We ran ωB97M-V with measured sublimation enthalpies on the reaction Co(tmeda)Cl2(g) + 2/7 (CH3)2NNH2(g) → Co(s) + 6/7 tmeda(g) + 1/7 CH3N(CH3)CHCHN(CH3)CH3(g) + 4/7 HCN(g) + 2 HCl(g) (tmeda: tetramethylethylenediamine) (remark: this method missed its lab check) and found that its 298 K reaction enthalpy is 2.09 eV. We ran ωB97M(2) with measured sublimation enthalpies on PtF6(g) + 3 HCHO(g) → Pt(s) + 3 CO(g) + 6 HF(g) (remark: the same calculation in ωB97M-V missed its lab check) and found that its 298 K reaction enthalpy is -10.78 eV. We ran ωB97M-V with measured sublimation enthalpies and rev-vdW-DF2's formation energy of the solid on the reaction 13/2 [AlH(CH3)2]2(g) + [NiCl2]2(g) → Ni2Al3(s) + 6 Al(CH3)3(g) + 4 Al(CH3)2Cl(g) + 13/2 H2(g) (remark: this method missed its lab check) and found that its 298 K reaction enthalpy is -5.09 eV. We ran ωB97M-V with measured sublimation enthalpies and rev-vdW-DF2's formation energy of the solid on the reaction 5 Ti(N(CH3)2)4(g) + 3/2 Si3H8(g) → Ti5Si3(s) + 20 CH3NCH2(g) + 13 H2(g) + 3/2 SiH4(g) (remark: this method missed its lab check) and found that its 298 K reaction enthalpy is 19.54 eV. We ran ωB97M(2) with measured sublimation enthalpies on the reaction Cu(hfac)2(g) + Si2H6(g) → Cu(s) + 2 SiH3OC(CF3)(CHC(CF3)(O))(g) (hfac: hexafluoroacetylacetonate) (remark: the same calculation in ωB97M-V missed its lab check) and found that its 298 K reaction enthalpy is -1.70 eV. We ran ωB97M(2) with measured sublimation enthalpies on the reaction Ni(iPr-dad)2(g) + 12 H2O2(g) → Ni(s) + 12 CO2(g) + 4 HCN(g) + 26 H2(g) (iPr-dad: 1,4-diisopropyl-1,4-diazabutadiene) (remark: the same calculation in ωB97M-V missed its lab check) and found that its 298 K reaction enthalpy is -26.47 eV. We ran ωB97M-V with measured sublimation enthalpies on the reaction WO2Cl2(g) + 3/2 HCHO(g) → W(s) + 3/2 CO2(g) + 2 HCl(g) + 1/2 H2O(g) (remark: this method missed its lab check) and found that its 298 K reaction enthalpy is -0.82 eV.